According to DFT (LDA), polar orthorhombic (Pca21) HfO2 with Sn on 18.8% of the cation sites (stress-free, one quasi-random Hf26Sn6O64 cell) (remark: not checked against measurements) has an average ion-clamped dielectric constant ε_∞ of 5.15.
At the DFT-PBEsol level, polar orthorhombic (Pca21) HfO₂ with Lu on 3.12% of the cation sites and Nb on 3.12% of the cation sites (stress-free, one quasi-random Hf30LuNbO64 cell) (remark: not checked against measurements) shows an average ion-clamped dielectric constant ε_∞ of 5.19.
According to r2SCAN+rVV10, the monoclinic P21/c phase of HfO₂ with 50% of its cations replaced by Zr plane by plane in adjacent cation planes normal to a of the polar phase (stress-free, Hf16Zr16O64 cell) (remark: not checked against measurements) has an average ion-clamped dielectric constant ε_∞ of 4.74.
According to DFT (LDA), silicon-doped tetragonal-phase Hf₀.₅Zr₀.₅O₂ (P42/nmc), doping level 6.25% of cation sites (clamped to the polar phase's (111) plane at +3% biaxial strain, in its own lowest orientation, one quasi-random Hf15Zr15Si2O64 cell) (remark: not checked against measurements; the tetragonal cell is distorted, and is tetragonal only on average) has an average ion-clamped dielectric constant ε_∞ of 5.17.
At the DFT-r2SCAN level, Pca2_1 HfO₂ with 12.5 cat.% Y clustered on adjacent cation sites and compensating V_O on 3.12% of O sites (stress-free, Hf28Y4O62 cell) (remark: not checked against measurements) shows an average ion-clamped dielectric constant ε_∞ of 4.57.
At the DFT-r2SCAN level, tetragonal (P42/nmc) Hf0.5Zr0.5O2 with Ce on 6.25% of the cation sites (stress-free, one quasi-random Hf15Zr15Ce2O64 cell) (remark: not checked against measurements) shows an average ion-clamped dielectric constant ε_∞ of 5.05.
According to DFT-HSE06, HfO₂, tetragonal, S.G. P42/nmc, cation sites 12.5% Ga and 12.5% Nb (stress-free, one quasi-random Hf24Ga4Nb4O64 cell) (remark: not checked against measurements; the tetragonal cell is distorted, and is tetragonal only on average; the cell is held, and may deform if free) has an average ion-clamped dielectric constant ε_∞ of 4.47.
According to DFT-r2SCAN, Gd,F-codoped polar orthorhombic ZrO₂ (Pca2₁) with Gd on 3.12% of cation sites and F on 1.56% of anion sites (stress-free, one quasi-random Zr31GdO63F cell) (remark: not checked against measurements) has an average ion-clamped dielectric constant ε_∞ of 4.98.
At the DFT-r2SCAN level, tetragonal (P42/nmc) HfO2 with Al on 12.5% of the cation sites and Ta on 12.5% of the cation sites (stress-free, one quasi-random Hf24Al4Ta4O64 cell) (remark: not checked against measurements; the tetragonal cell is distorted, and is tetragonal only on average) shows an average ion-clamped dielectric constant ε_∞ of 4.59.
According to DFT-HSE06, germanium-doped tetragonal-phase Hf₀.₅Zr₀.₅O₂ (P42/nmc), doping level 3.12% of cation sites (stress-free, one quasi-random Zr16Hf15GeO64 cell) (remark: not checked against measurements) has an average ion-clamped dielectric constant ε_∞ of 4.58.
At the DFT-r2SCAN level, HfO₂, tetragonal, S.G. P42/nmc, cation sites 6.25% La and 6.25% Nb (stress-free, one quasi-random Hf28La2Nb2O64 cell) (remark: not checked against measurements; the tetragonal cell is distorted, and is tetragonal only on average) shows an average ion-clamped dielectric constant ε_∞ of 4.79.
At the DFT (LDA) level, tetragonal (P42/nmc) ZrO₂ co-doped with Gd on 6.25% and Ga on 6.25% of the cation sites, with compensating vacancies on 3.12% of the O sites (stress-free, one quasi-random Zr28Gd2Ga2O62 cell) (remark: not checked against measurements) shows an average ion-clamped dielectric constant ε_∞ of 5.40.